First-principles data

Ga-Zn-O in the amorphous phase (Ga:Zn at. ratio 5:1), Ga atom (bonded to 4 O; 2.50 Å from the defect) at an O vacancy (charge +2; the missing O was bonded to 2 Ga and 1 Zn; nearest metals Ga at 1.8 Å, Zn at 2.4 Å, Ga at 2.5 Å, Ga at 3.2 Å and Ga at 3.5 Å) by DFT-r2SCAN (remark: such values missed their lab check; a learned potential made the glass) => ⁷¹Ga quadrupole coupling constant (C_Q) -22.1 MHz, EFG asymmetry parameter η 0.14
La interstitial in a-W64B20N16, initial guess: largest voids, structure relaxed, mean across sites by PBEsol on r2SCAN geometries (remark: not checked against measurements; a learned potential made the glass) => solution energy referenced to bulk La 0.23 eV